Simulation summary

## Al₃NbN₄ (aluminum niobium nitride) (P6₃/mmc)
r2SCAN results
optical dielectric constant calculated with r2SCAN: 8.07

## NaCdAs₇O₁₈ (R3m)
r2SCAN results
optical dielectric constant calculated with r2SCAN: 3.86

## RaBiO₂(BO₃) (P6̄2c)
r2SCAN results
optical dielectric constant calculated with r2SCAN: 3.85

## inverse perovskite barium lithium fluoride
r2SCAN results
optical dielectric constant calculated with r2SCAN: 2.50

## Li₃Ta₈Os₃Ir₅Sn₅Ge₃ (Pmm2)
r2SCAN results
optical dielectric constant calculated with r2SCAN: 17.73

## LuHf2ZrN5 (Cmcm)
r2SCAN results
optical dielectric constant calculated with r2SCAN: 9.55

## KGaH₃ (potassium gallium hydride) (P2₁/c)
r2SCAN results
optical dielectric constant calculated with r2SCAN: 2.97

## Zn₃BeO₄ (zinc beryllium oxide) (I4̄2m)
r2SCAN results
optical dielectric constant calculated with r2SCAN: 3.89